Computed values

orthorhombic FeNbZr (space group Pmmn), 2:2 superlattice; PBEsol; volume 16.3 Å³/atom
tetragonal Cu$_{3}$CoCd$_{2}$Mg$_{2}$ (space group P4/mmm), 2:2 superlattice; HSE06 (remark: doubtful: it includes the strain energy of another functional's geometry); energy of formation -0.03 eV/atom
tetragonal Sn$_{2}$Au$_{2}$Sr (space group P4/nmm); r2SCAN; lattice constant a 4.691 Å; lattice constant c 11.44 Å; density 9.482 g/cm³; mean distance to the nearest neighbour 2.900 Å; mean distance from Sr to its 16 nearest neighbours 3.639 Å
MgZnPN3 (space group Cm), 1 + 1 superlattice; PET-OMat-S (machine-learned potential); volume 10.9 Å³/atom
orthorhombic ordered BaZn$_{2}$Si$_{1.5}$Ge$_{0.5}$ (space group Amm2); MACE-MPA-0 (machine-learned potential); bulk modulus 56 GPa
zinc-blende ZnS (space group F$\bar{4}$3m); HSE06; theoretical band gap 3.28 eV; vs expt.: band gap 3.6 eV (sphalerite)
orthorhombic Ni$_{3}$Ir$_{3}$Zr$_{2}$ (space group Pmmm); BLYP; density of states within about 0.4 eV of the Fermi level 0.822 states/eV per atom
orthorhombic CuPdTi$_{4}$ (space group Cmmm); r2SCAN; density 6.372 g/cm³; mean distance to the nearest neighbour 2.737 Å; lattice constant a 4.152 Å; lattice constant b 10.93 Å; lattice constant c 4.152 Å; mean distance from Ti to its 12 nearest neighbours 2.828 Å
monoclinic Mg$_{4}$Hg$_{2}$S$_{2}$Te$_{3}$Se (space group Cm); optB88-vdW; hole mass (harmonic mean over directions) 0.201 m_e
monoclinic RuTa$_{5}$ (space group C2/m); SCAN; density of states within about 0.4 eV of the Fermi level 0.722 states/eV per atom
tetragonal Co$_{2}$RhIrMo$_{4}$ (space group P4/mmm), 1:1 superlattice; HSE06; volume 13.5 Å³/atom
orthorhombic ordered Mg$_{2.5}$Cd$_{2.5}$Y (space group Pmma), 2:2 superlattice; PET-OMat-S (machine-learned potential); bulk modulus 42 GPa